- orthorhombic In2PBr [Pmn2_1], (100) slab, 4.1 Å thick: DFT (PBEsol) specific surface energy 0.14 J/m2